First-principles data

formula; space group; system; method; remark; gallium-69 contact hyperfine constant [MHz]; anisotropic part (A∥ − a_iso)/2 of the ⁶⁹Ga hyperfine interaction [MHz]
wurtzite gallium(III) nitride; P6_3mc; Cd_Ga-Fe_Ga, charge -1, spin 5/2, about Cs symmetry, nucleus: Ga with 4 N at 1.90 to 1.96 Å, 3.2 Å from the atom with the most spin, mean of 2 alike; DD-PBE0 on HSE06 geometries; the isotropic part lacks core polarization; 9.91; 1.48